DFT results

With ωB97M-V/SMD//B3LYP-D4 with no outer waters, we obtain for the [Ce(C₃H₃O₄)(OH)(H₂O)₆]²⁺ complex in water (square antiprismatic, singlet, ligand bound by 1 carboxyl O, protonated at carboxyl O; ligand, in any protonation state: malonate) a HOMO level of -10.827 eV, a LUMO energy level (E_LUMO, potentially a diffuse state) of -2.040 eV, an implicit-solvent free energy of solvation of -973.4 kJ mol⁻¹ and a dipole moment about the center of mass of 19.60 D.